Computed values

We ran rev-vdW-DF2//r2SCAN+rVV10 on the reaction Mo(cht)(CO)3 → Mo(cht)(CO)2* + CO (Mo(cht)(CO)3 = tricarbonyl(cycloheptatriene)molybdenum) at a full inhibitor layer of bis(dimethylamino)dimethylsilane (bound by SiMe2(NMe2)2 + H* → SiC4H12N* + C2H7N; 2.1 per nm²) on a-SiO$_{2}$ with a surface OH coverage of 4.1 per nm² (simulation cell cross-section 1.45 nm²) (remark: not checked against measurements; an unconfirmed saddle; one patch of a glass that a learned potential made; other bonds change too; the slab has a lower form) and found that its transition-state energy (relative to the separated reactants) is 1.69 eV, its activation barrier (from the adsorbed state) is 2.46 eV and its shift of the transition-state energy by the inhibitor (inhibited less uninhibited surface, each at its best site) is 0.86 eV. We ran r2SCAN-D4/SMD//B3LYP-D4 on aqueous-phase Si–N bond scission by HF + H$_{3}$O⁺ in the SiCN model cluster Si(CH$_{3}$)$_{2}$(NH$_{2}$)-NHSiH$_{3}$ (microsolvated by 3 additional H2O, c(preassociated etchant) = 1 mol/L, associative path) (remark: this method missed its lab check; ωB97M-V's Si-N barriers are far below those from measured etch rates) and found that its Gibbs energy barrier at 25 °C (largest rise from the reactants or any minimum reached first) is 23.9 kJ/mol and its log10 of the Eyring rate per bond in s⁻¹ (25 °C, 1 mol/L of preassociated etchant) is 8.6. We ran ωB97X-D3(BJ) on gaseous InMe3(C2H4)⁺ (doublet, cation of: (ethylene)trimethylindium) and found that its shortest In-C distance (center to ligand) is 2.099 Å, its longest In-C distance (center to ligand) is 2.799 Å, its smallest C-In-C angle is 96 degrees, its largest C-In-C angle is 161 degrees, its smallest C-In-C2H4 angle is 96 degrees and its largest C-In-C2H4 angle is 97 degrees. We ran PBE0-D3(BJ)/SMD//B3LYP-D4 with no outer waters and a literature proton hydration energy on the aqueous-phase complexation reaction Zr(OH)$_{4}$(H$_{2}$O)$_{2}$ + H$_{2}$PO$_{2}$⁻ + H⁺ ⇌ Zr(H$_{2}$PO$_{2}$)(OH)$_{3}$(H$_{2}$O)$_{2}$ + H$_{2}$O (ligand, in any protonation state: hypophosphite) (remark: not checked against measurements, and ωB97M-V/SMD's mean absolute error on binding constants is 8.1 log units) and found that its log10 of the equilibrium constant at 25 °C is 14.8. We ran DFT-r2SCAN on an O atom (bonded to 3 Ga; 1.54 Å from the defect) at interstitial H (charge -1; as a hydroxyl; nearest metals Ga at 2.4 Å, Ga at 2.5 Å, Ga at 2.5 Å, Ga at 2.6 Å and Ga at 2.7 Å) in amorphous Ga2O3 (remark: such values missed their lab check; a learned potential made the glass; metals trap two of the electrons, and in HSE06 such forms are almost never as stable as charge +1; includes a lasting rearrangement of the glass) and found that its quadrupole coupling C_Q of ¹⁷O is 4.32 MHz and its field-gradient asymmetry η is 0.25. When an O atom (bonded to 2 Ga and 1 Zn; 3.30 Å from the defect) at interstitial H (charge -1; as H on metal; nearest metals Zn at 1.6 Å, In at 2.1 Å, Zn at 2.8 Å, In at 3.0 Å and Ga at 3.3 Å) in amorphous InGaZnO$_{4}$ is calculated with HSE06 on r2SCAN geometries (remark: such values missed their lab check; a learned potential made the glass; usually not the lowest form at this charge; the sign means little, as η is near 1), the quadrupole coupling C_Q of ¹⁷O is -5.16 MHz. We ran ωB97M-V/SMD//B3LYP-D4 with no outer waters on the aqueous conversion of [Y(NH3)(H2O)7]³⁺ (square antiprismatic, singlet) to [Y(NH3)(H2O)6]³⁺ (capped trigonal prismatic, singlet) (balanced by liquid water) (remark: not checked against measurements) and found that its standard Gibbs energy change at 25 °C is 11.6 kJ/mol. We ran r2SCAN+rVV10 on bilayer WSe$_{2}$ (0° twist, sliding from AbA BcB to AbA CaC) (-2% equibiaxial strain, bottom-up stacking notation, uppercase anions) (remark: not checked against measurements) and found that its energy of a shear domain wall (Frenkel-Kontorova model) is 0.937 eV/nm, its energy of a tensile domain wall (Frenkel-Kontorova model) is 1.470 eV/nm and its width of a tensile domain wall (Frenkel-Kontorova model) is 7.58 nm. When the etch step NF3(g) → F (on 1 Ti) + NF2 (on 1 Ti), where the NF2 is held only through its F, with no bond from its N to the surface (NF3 breaking its N-F bond) on pristine tetragonal SrTiO$_{3}$(001) with TiO$_{2}$ termination (1.21 nm^2 surface supercell) is calculated with RPBE//r2SCAN+rVV10 (remark: not checked against measurements; a far lower form of the product probably exists), the reaction energy (from the separated reactants to the product) is -0.76 eV. We ran PBEsol on rescaled r2SCAN geometries on the W-O pair (W on Cu's site and interstitial O) in Cu (copper) in Fm$\bar{3}$m, cubic (cell with 108 lattice sites, defect–defect distance 4.11 Å, 1 bridging host atom, O 6-fold coordinated to Cu) (remark: not checked against measurements) and found that its binding energy (positive if they attract) is 0.061 eV. When the gas-phase dissociation BCl3(SMe2) → BCl2(SMe2) + Cl is calculated with PBE0-D3(BJ)//ωB97X-D3(BJ) (remark: not checked against measurements), the bond dissociation energy at 0 K is 4.62 eV. When an In atom (bonded to 6 O; 3.69 Å from the defect) at interstitial H (charge -1; as H on metal; nearest metals Zn at 1.8 Å, In at 1.9 Å, In at 2.8 Å, Zn at 3.1 Å and Ga at 3.3 Å) in amorphous 3:1:2 indium-gallium-zinc oxide is calculated with DFT-r2SCAN (remark: not checked against measurements; a learned potential made the glass; usually not the lowest form at this charge; without the cell's charged background, about 0.2 eV higher per unit of positive charge; with the core hole its sign may differ), the initial-state In 1s binding-energy shift (relative to its element's mean in the defect-free film) is -0.10 eV and the initial-state In 1s binding-energy shift (relative to the same atom without the defect) is -0.18 eV. When the [PH(O)$_{2}$-F]⁻ + OH⁻ reaction (P–F bond cleavage, aqueous) (1 M etchant, +3 explicit H2O, direct reaction, no adduct formed) is calculated with ωB97M-V/SMD//B3LYP-D4 (remark: this method missed its lab check; continuum solvation is poor at so high a charge), the electronic energy of the reactant complex relative to the separated reactants is -34.1 kJ/mol, the electronic energy of the transition state relative to the separated reactants (P-O forms and P-F breaks) is 20.7 kJ/mol and the electronic energy of the product complex relative to the separated reactants is -108.6 kJ/mol. When gaseous TaCl4(NHMe)⁻ (doublet, anion of: tetrachloro(methylamido)tantalum) is calculated with ωB97X-D3(BJ), the largest Cl-Ta-N angle is 114 degrees. When the gas-phase dissociative electron attachment e⁻ + PbOCl2 → PbCl2 + O⁻ is calculated with PBE0-D3(BJ)//ωB97X-D3(BJ) (remark: not checked against measurements), the thermochemical threshold energy at 0 K is -0.53 eV. We ran detailed balance with unit sticking on rev-vdW-DF2 on AlHCl$_{2}$(ads) on Mo(110) (remark: this method missed its lab check on binding energies; some starts fell apart, so it may be short-lived) and found that its log10 of the desorption rate constant in s⁻¹ (200 °C) is -10.3, its log10 of the desorption rate constant in s⁻¹ (300 °C) is -5.7 and its log10 of the desorption rate constant in s⁻¹ (400 °C) is -2.4. We ran DFT-PBEsol on cubic rocksalt (B1) AlN with magnesium and silicon substituting 25% and 25% of the cations, respectively (no applied stress, one SQS realization with cell contents Al$_{24}$Mg$_{12}$Si$_{12}$N$_{48}$) (remark: the same calculation in r2SCAN+rVV10 missed its lab check) and found that its energy relative to the wurtzite phase is 238.4 meV per formula unit. We ran DFT-HSE06 on monoclinic (P21/c) ZrO2 with Sc on 3.12% of the cation sites and Ta on 3.12% of the cation sites (stress-free, one quasi-random Zr30ScTaO64 cell) (remark: not checked against measurements) and found that its theoretical band gap (counting any defect levels) is 5.15 eV. We ran r2SCAN+rVV10 on the reaction C4H12NOSi* + H2 → C4H13NOSi + H* at a full inhibitor layer of bis(dimethylamino)dimethylsilane (bound by SiMe2(NMe2)2 + H* → SiC4H12N* + C2H7N; 2.3 per nm²) on hydroxylated m-ZrO$_{2}$($\bar{1}$11) surface (4.5 bridging OH/nm²) (simulation cell cross-section 1.33 nm²) and found that its H-O distance at the transition state (a bond that the reaction forms) is 1.24 Å, its H-Zr distance at the transition state (a bond that the reaction forms) is 2.05 Å, its H-H distance at the transition state (a bond that the reaction breaks) is 0.97 Å and its lower bound on the transition state's imaginary frequency is 515 cm-1. We ran HSE06 on r2SCAN geometries on an In atom (bonded to 5 O and 1 H; to 6 O without the defect; 2.05 Å from the defect) at interstitial H (charge -1; as H on metal; nearest metals In at 1.8 Å, In at 2.0 Å, Ga at 3.3 Å, Ga at 3.4 Å and Ga at 3.5 Å) in amorphous In-Ga-O with In:Ga = 3:1 (remark: such values missed their lab check, which had only other elements; a learned potential made the glass; usually not the lowest form at this charge; includes a lasting rearrangement of the glass) and found that its quadrupole coupling C_Q of ¹¹⁵In is -139 MHz. When the gas-phase dissociation Rh(SiH3)(CO)2⁻ → Rh(CO)2⁻ + SiH3 is calculated with ωB97M-V//ωB97X-D3(BJ) (remark: not checked against measurements), the dissociation energy at 0 K is 2.60 eV. We ran ωB97M-V//ωB97X-D3(BJ) on gaseous W(C2H4)(CO)4⁺ (cation of: tetracarbonyl(ethylene)tungsten) and found that its ground-state spin multiplicity is 2. When a surface Al atom (bonded to 6 Ru and 3 Al, and to N of the adsorbate; level with the adsorbate-free surface's top heavy atom) beside adsorbed atomic N on bare, unpassivated (110) RuAl (surface concentration Γ = 1.00 nm⁻²) is calculated with r2SCAN+rVV10, the shortest bond length Al-Ru is 2.50 Å, the longest bond length Al-Ru is 2.69 Å, the shortest bond length Al-Al is 2.88 Å, the longest bond length Al-Al is 3.00 Å and the bond length Al-N (to the adsorbate) is 2.02 Å. When vanadium aluminium carbide MAX phase (relaxed using the r2SCAN functional) is calculated with LAK + Boltzmann transport with a constant mean free path (remark: the same calculation in r2SCAN missed its lab check; a component's sign depends on the scattering that is assumed; so anisotropic that a polycrystal's value can lie far from the mean), the ordinary weak-field Hall coefficient at 295 K (negative if electron-like) (field along a) is -1.30 ×10⁻¹⁰ m³/C, the ordinary weak-field Hall coefficient at 295 K (negative if electron-like) (field along c) is -0.524 ×10⁻¹⁰ m³/C and the ordinary weak-field Hall coefficient at 295 K (negative if electron-like) (averaged over directions) is -1.04 ×10⁻¹⁰ m³/C. When the gas-phase dissociation AlCl2(NC4H8) → AlCl(NC4H8) + Cl (ligand: pyrrolidino) is calculated with ωB97M-V//ωB97X-D3(BJ) (remark: not checked against measurements), the bond dissociation energy at 0 K is 5.21 eV. When the addition channel of the gas-phase MoO$_{2}$Cl$_{2}$ + NH$_{3}$ reaction leading to Mo(NH$_{2}$O)(OH)Cl$_{2}$ is calculated with ωB97M-V//ωB97X-D3(BJ) (remark: not checked against measurements; spin-contaminated; part of the path wasn't followed, so the barrier may be higher), the transition-state enthalpy at 298 K (relative to the separated reactants, singlet path, step 1 of 2) is 234.4 kJ/mol. When the gas-phase reaction WCl5 + SiH3OSiOSiH3 → W(SiCl(OSiH3)2)Cl4 (second reactant: a molecular model of a twofold Si, which is a silylene; surface modeled: silica) is calculated with PBE0-D3(BJ)//ωB97X-D3(BJ) (remark: not checked against measurements; the new group bends back onto the metal, which a surface may not allow; strong spin-orbit coupling is left out; the bond is only partly broken in the product), the reaction enthalpy at 298 K is -195.6 kJ/mol. We ran HISS on H_i point defect near the interface of a-Al$_{2}$O$_{3}$ on a-InGaZnO$_{4}$ (host a-InGaZnO$_{4}$, depth from interface 1: 1.7 Å, bonded neighbors: 1 O at q = +1, 1 Ga and 1 In at q = -1, Fermi level: VBM of a-InGaZnO$_{4}$, reservoir: H$_{2}$ molecules) (remark: one site in one model; not checked against measurements) and found that its formation energy (charge +1) is -3.85 eV. When the reaction Hf* + 4 F* + SiBr4(g) → Hf vacancy + HfF3Br(g) + SiFBr3(g) at a top Hf atom (originally bonded to 6 F) on amorphous HfF$_{4}$ (1.39 nm^2 surface supercell) is calculated with RPBE//r2SCAN+rVV10 (remark: r2SCAN+rVV10 missed its lab check on which materials etch; one site of one small amorphous model), the overall reaction energy per atom removed is 0.47 eV. We ran RPBE//rev-vdW-DF2 on splitting of Al(CH$_{3}$)$_{2}$ClI* into Al(CH$_{3}$)ClI* + CH$_{3}$* on the mixed aluminum/scandium-terminated Al$_{3}$Sc(111) surface (remark: this method puts whole depositions too far uphill) and found that its reaction energy (each species adsorbed separately) is -0.17 eV. We ran r2SCAN + Boltzmann transport with a constant mean free path on Ge$_{3}$Sc$_{5}$ in P6$_{3}$/mcm, hexagonal (relaxed using the r2SCAN functional) (remark: not checked against measurements) and found that its transverse orbital magnetoresistance Δρ/ρ (averaged over three axes, with field times mean free path at 100 T nm) is 1.9 %, its transverse orbital magnetoresistance Δρ/ρ (averaged over three axes, with field times mean free path at 1000 T nm) is 46 %, its longitudinal orbital magnetoresistance Δρ/ρ (averaged over three axes, with field times mean free path at 100 T nm) is 0.75 % and its longitudinal orbital magnetoresistance Δρ/ρ (averaged over three axes, with field times mean free path at 1000 T nm) is 15 %. When the gas-phase reaction GaCl2(NHtBu) → GaCl2 + NHtBu is calculated with a collision-limit estimate on r2SCAN-D4//PBE0-D3(BJ) (remark: not checked against measurements), the log10 of an upper bound on the high-pressure rate constant in s⁻¹ (200 °C) is -15.2, the log10 of an upper bound on the high-pressure rate constant in s⁻¹ (300 °C) is -9.1 and the log10 of an upper bound on the high-pressure rate constant in s⁻¹ (400 °C) is -4.9.